crystal  space group  system  theory  remark  result
ZrRu2Sn  Fm-3m  In substituting for Sn, 1 in 8  r²SCAN+SOC  -  density of states N(E) averaged over approximately E$_F$ ± 0.4 eV 0.242 states/eV per atom
CaCu4P2  R-3m  Si substituting for P, 1 in 8  HSE06  -  density of states N(E) averaged over approximately E$_F$ ± 0.4 eV 0.139 states/eV per atom
orthorhombic Au$_3$CuGa$_4$Sr$_2$  C222, #21  Sn-on-Ga substitution (SnGa) (site 1 of 3), 1 in 12  HSE06  doubtful: it includes the strain energy of another functional's geometry  ΔE$_{sub}$ 0.0 eV
(10-10)-oriented trigonal Au$_4$Mg$_3$Y$_2$ surface  P-3m1, #164  12.3 Å film  MS0  doubtful: the cell's symmetry or starting geometry may have kept it from a lower structure  density of states N(E) averaged over approximately E$_F$ ± 0.2 eV 0.537 states/eV per atom
cubic PdSe$_2$ (palladium diselenide)  Pa-3, #205  -  r²SCAN+SOC  -  density of states N(E) averaged over approximately E$_F$ ± 0.4 eV 0.555 states/eV per atom
TiTeSe4O12  P-1  -  PBEsol  -  V/N 15 Å³ per atom
monoclinic Hf$_3$S$_8$Sn  P2/m, #10  2D slab, 1 layer  r²SCAN+D3(BJ)  -  conduction band minimum below the vacuum level 5.6 eV
orthorhombic AgInS$_2$ (silver indium sulfide)  Pmn2$_1$, #31  (1 0 0) facet, 6.2 Å film  PBEsol  -  ionization energy 5.7 eV
Ta4CoSi  P4/mcc  -  PBEsol  -  density of states N(E) averaged over approximately E$_F$ ± 0.4 eV 0.775 states/eV per atom; isotropic shear modulus μ (Hill approximation) 129.3 GPa; Hill Young's modulus E$_H$ 326.2 GPa; single-crystal elastic constant C11 383.3 GPa; single-crystal elastic constant C12 166.9 GPa; single-crystal elastic constant C13 134.1 GPa
orthorhombic Ge$_4$Ni$_4$TiZr$_2$  Immm, #71  -  PBEsol  -  V/N 14 Å³ per atom
Sc5TiAs6  C2/m  (010) surface, 17.0 Å film  r2SCAN  -  surface formation energy 1.4 J m-2
CaS$_2$Y  -  (110)-cut slab, about 11 Å thick ({100} on the underlying cubic axes)  HSE06  -  density of states N(E) averaged over approximately E$_F$ ± 0.2 eV 0.198 states/eV per atom
trigonal LaO$_6$SbZr  P312, #149  -  HSE06  -  V/N 14 Å³ per atom
monoclinic As$_4$S$_3$Te$_3$  Cm, #8  2D slab, 2 layers  LDA  doubtful  ionization energy 6.0 eV
orthorhombic Hg$_4$SSe$_3$  Pmn2$_1$, #31  P-on-Se substitution (PSe) (site 2 of 2), 1 in 12  r²SCAN+rVV10  -  calculated energy separation between the highest filled and lowest empty states 0.000 eV
rhombohedral Ge$_4$SSe$_4$Sn  R3m, #160  -  PET-OMAD-S (machine-learned potential)  -  single-crystal elastic constant C44 39.07 GPa; Poisson's ratio (Voigt–Reuss–Hill average) 0.256; polycrystalline longitudinal sound velocity 3.742 km s⁻¹; polycrystalline shear wave velocity 2.143 km s⁻¹; Debye temperature from elastic wave velocities 251.8 K